We ran r2SCAN meta-GGA on rhombohedral hafnium indium carbide (Hf2InC) in #166 and found that its elastic shear modulus is 94 GPa and its modulus of elasticity is 229 GPa. When cubic Sc3Se4 (110) in #221 is calculated with r2SCAN+rVV10, the surface energy σ is 0.75 J/m2. We ran r2SCAN+rVV10 on hexagonal BiInSn in #194 and found that its volume is 28.6 Å³ per atom. When rhombohedral InNaSe2 in #166 is calculated with r2SCAN+rVV10, the calculated bandgap is 1.47 eV. We ran DD-RSH-CAM with spin-orbit coupling on Ti3NbB3O13 in R3 and found that its calculated bandgap is 5.12 eV. When Ir2SiS3 in P21 (temperature: 300) is calculated with Boltzmann equation in PET-MAD, on a structure that the potential relaxed and DFT didn't, the orientationally averaged κph at T = 300 K from the BTE with MLIP force constants is 10.14 W m-1 K-1, the κL along the highest-κL direction (BTE, MLIP, 300 K) is 11.55 W m-1 K-1, the lattice thermal conductivity along the least conductive direction at 300 K (BTE, machine-learned potential) is 7.99 W m-1 K-1, the lattice thermal conductivity anisotropy ratio κ_max/κ_min at 300 K (BTE, machine-learned potential) is 1.45, the direction-averaged LTC in the isotopically pure limit at 300 K (MLP-based phonon BTE) is 10.22 W m-1 K-1 and the avg. phonon linewidth/frequency (300 K, BTE, ML potential) is 1.12 %. We ran strained cells' stresses (r2SCAN+rVV10) on monoclinic SSe2 in #5 (temperature: 600, bands: hse06, carriers: electrons, doping: 19) and found that its P-wave modulus M as provided to AMSET is 33 GPa. When tetragonal Ag6Cu2Si2Zn3 in #123 is calculated with r2SCAN meta-GGA, the elastic shear modulus is 31 GPa and the modulus of elasticity is 86 GPa. We ran r2SCAN meta-GGA on tetragonal Ba2FO4RbSi in #140 and found that its magnetic moment per atom is 0.00 μB per atom. We ran r2SCAN meta-GGA on monoclinic lithium azide (LiN3) in #12 and found that its r²SCAN fraction of the positive part of CTE(300 K) compensated by modes with γi < 0 is 0.00 % and its tensile modulus × squared mean CLTE (300 K, r2SCAN) is 101.4 J/(m³ K²). When cubic AuBa2P in #225 is calculated with HSE06 hybrid DFT, the calculated bandgap is 1.03 eV. We ran r2SCAN meta-GGA on orthorhombic Cu3Sb3Sc2 in #44 and found that its formation energy per atom is -0.57 eV per atom. We ran r2SCAN meta-GGA on Ca2WRe2O12 in C2/c and found that its elastic shear modulus is 25 GPa and its modulus of elasticity is 62 GPa. When monoclinic Hg3O6V2 in #14 is calculated with an optimally tuned hybrid (PBE-based, with a spin-orbit correction), the calculated difference between the minimum direct gap and the fundamental gap with the optimally tuned hybrid functional is 0.10 eV. We ran r2SCAN meta-GGA on Hf5ON4 in I4/m and found that its bulk modulus K is 266 GPa. When rhombohedral Hf3O in #167 is calculated with r2SCAN meta-GGA, the volume is 17.1 Å³ per atom. We ran r2SCAN meta-GGA on orthorhombic S2SbSc4 in #63 and found that its theoretical density is 4.25 g cm⁻³, its signed distance to the hull of all other phases (positive above) is 16 meV atom⁻¹, its E_coh per atom is 5.09 eV per atom and its DOS at EF is 0.37 per eV per atom. When the (001) surface of BiSn4PTe4 in I4/m is calculated with r2SCAN meta-GGA, the surface energy σ is 0.19 J/m2. When LaHBr2 in R3m is calculated with vdW-DF-cx, the calculated bandgap is 3.70 eV. When rhombohedral CdGa4N4O in #160 (spin polarisation off) is calculated with r2SCAN meta-GGA, the theoretical density is 6.40 g cm⁻³ and the E_coh per atom is 4.16 eV per atom. When trigonal B4HLiMg3Sn in #156 is calculated with r2SCAN meta-GGA, the volume is 12.1 Å³ per atom. We ran r2SCANh on rhombohedral MgO12W6 in #148 and found that its calculated bandgap is 2.17 eV. We ran r2SCAN meta-GGA on hexagonal B3BeZr2 in #191 and found that its magnetic moment per atom is 0.00 μB per atom. When orthorhombic O6PbTaTlZr in #39 (element: Zr) is calculated with harmonic phonons in HSE06 (as a correction to r2SCAN's), the one-dimensional root-mean-square displacement of zirconium at 0 K (HSE06) is 0.0331 Å and the one-dimensional root-mean-square displacement of zirconium at 298 K (HSE06) is 0.066 Å.